First-principles data

Al2RuHf [I-4m2, #119] was studied in DFT-HSE06, where its calculated band gap equals 0.47 eV.
VAsO5 [P4/nmm] was studied in HSE06+D3 (remark: doubtful: two programs disagree under rVV10), where its average distance from each atom to its closest neighbor equals 1.650 angstrom and its cell length c equals 4.410 angstrom.
Within DFT-r2SCAN, Al2CuRu3 [P3m1, #156] (using the Ag3CuAl2 cell parameters) is found to have an average DOS within approximately ±0.2 eV of the Fermi level of 0.903 states/eV per atom, a Drude plasma energy ħω_p averaged over directions of 3.891 eV, an in-plane Drude plasma frequency of 4.417 eV, a Drude plasma energy ħω_p along the c axis of 2.531 eV, a mean ρ0 × λ over crystal directions of 11.33 10⁻¹⁶ Ω m² and a ρ0λ within the basal plane of 8.481 10⁻¹⁶ Ω m².
Mg2Sb2Se3SI2 [Cm, #8] was studied in DFT-r2SCAN, where its average distance from Se to its 4 nearest neighbors equals 2.827 angstrom and its average distance from S to its 4 nearest neighbors equals 2.623 angstrom.
Within DFT-HSE06, Ga3RhZr3Ge2 [P-62m, #189] is found to have an average DOS within approximately ±0.2 eV of the Fermi level of 0.601 states/eV per atom.
ZnPtSi4N4 [P42/mcm, #132] was studied in DFT-PBEsol (remark: without LO-TO splitting), where its highest phonon wavenumber at q = 0 (without LO–TO splitting) equals 1308 1/cm.
Within r²SCAN+SOC, Rh2RuCuSc8 [I4/mmm, #139] is found to have a calculated band gap of 0.00 eV.
Within DFT-r2SCAN, PdGeTe [F-43m] is found to have a mean atomic volume of 22.1 A^3/atom.
Within PBEsol+DMFT, D03 GaFe3 (at 2 gigapascals) is found to have a largest persistent d-electron local moment in the paramagnet of 2.336 Bohr magnetons and a largest equal-time local magnetic moment of any d shell of 2.619 Bohr magnetons.
Within DFT-r2SCAN, AlGa5P2As4 [R3, #146] is found to have a mean atomic volume of 21.9 A^3/atom.
Within DFT-r2SCAN, CsH2N [Cm] (+2% biaxial strain in the (100) plane) (remark: without LO-TO splitting) is found to have a highest phonon wavenumber at q = 0 (without LO–TO splitting) of 3437 1/cm.
Cu2MgSiSSe3 [Cm, #8] was studied in SCAN+rVV10, where its formation enthalpy equals -0.67 eV/atom.
Within DFT-HSE06, GaIn2LuN4 [P3m1, #156] is found to have a calculated minimum direct energy gap of 1.727 eV.
Within HISS+SOC, Au2MgO4 [I41/a, #88] is found to have an electron band mass of 5.50 m₀.
MgCd5S4Te2 [P3m1, #156] was studied in DFT-HSE06, where its mean atomic volume equals 28.1 A^3/atom.
Ca2RhAuN [P4/mmm] was studied in SG4, where its mean atomic volume equals 18.5 A^3/atom.
Within DFT-HSE06, tetragonal yttrium disilicide (+1.5% isotropic strain within the (110) plane) is found to have an average DOS within approximately ±0.2 eV of the Fermi level of 0.258 states/eV per atom, an energy relative to the unstrained structure of 4.917 meV/atom and an average in-plane stress (σxx + σyy)/2 (tensile > 0) of 2.786 GPa.
Rb4AuHCl2 [P2/m] was studied in LDA (VWN), where its calculated band gap equals 2.11 eV.
Within DFT (LDA), BiK3Se4 [Cmmm, #65] is found to have a mean atomic volume of 29.2 A^3/atom.
Within AM05, CrB-type PdZr is found to have an average DOS within approximately ±0.2 eV of the Fermi level of 0.723 states/eV per atom and an average band velocity magnitude at EF of 2.815 10⁵ m/s.
Sn2YMg [P4/mmm, #123] was studied in DFT-HSE06, where its lowest ω_opt(Γ) (< 0 if imaginary) equals 85.08 1/cm.
AlCuAg [Ama2, #40] was studied in r²SCAN+SOC, where its formation enthalpy equals -0.10 eV/atom.
Within DFT-PBEsol, Zn5BeS4Se2 [P3m1, #156] (remark: without LO-TO splitting) is found to have a highest phonon wavenumber at q = 0 (without LO–TO splitting) of 587 1/cm.
ScCoC2 [Amm2] was studied in TM (remark: doubtful), where its average band velocity magnitude at EF equals 2.291 10⁵ m/s.